At the DFT (r2SCAN) level, Ca2AuO2Br (R-3m) (remark: without LO-TO splitting) shows an ω_max(Γ) of 603 cm-1.